Simulation summary

When tetragonal PtAu₈ (001) in I4/mmm (4.1 Å film) is calculated with DFT-r2SCAN, the surface formation energy is 1.2 J m⁻².
When a substitutional Zr impurity at the Ti site (ZrTi) in B19 TiPt (12.5% Zr) is calculated with DFT-r2SCAN, the length of lattice vector a is 4.644 angstrom, the b-axis lattice constant is 2.780 angstrom, the unit cell dimension c is 4.902 angstrom, the mean distance between the dopant and its 12 nearest neighbours is 2.872 angstrom and the volume change per atom is 2.392 %.
When a substitutional Sb impurity at the Te site (SbTe) (site 1 of 3) in triclinic ordered Cd₀.₇₅Hg₀.₂₅Se₀.₂₅Te₀.₇₅ in P1 (1 in 12) is calculated with DFT-PBEsol, the computed energy of the lowest unoccupied state relative to the highest occupied state is 0.000 eV.
We ran r2SCAN+SOC on a neutral Se vacancy (VSe) (site 7 of 7) in monoclinic ordered Cd₀.₈₇₅Hg₀.₁₂₅Se₀.₈₇₅Te₀.₁₂₅ in Cm (32-atom cell, from the pure elements) (remark: doubtful: it includes the strain energy of another functional's geometry) and found that its formation enthalpy is 3.1 eV.
When trigonal YScCu₂O₄ (112̄0) in P3̄m1 (6.7 Å film) is calculated with DFT-HSE06, the average nearest-neighbor distance is 1.881 angstrom, the slab thickness d between the centres of the outermost atoms is 5.092 angstrom and the smallest interatomic separation is 1.808 angstrom.
When a neutral Sr interstitial (Srᵢ) in trigonal Li₂SrSe₂ in P3̄m1 (30-atom cell) is calculated with WC, the largest local magnetic moment (spin contribution) is 0.000 Bohr magnetons.
We ran DFT-r2SCAN on orthorhombic MgCd₅Y₃Ag₃ in Imm2 and found that its B0 is 69 GPa.
We ran DFT-HSE06 on orthorhombic TcF₂Cl₂ in Cmmm and found that its N(E) within ~0.4 eV of EF is 0.349 states/eV per atom.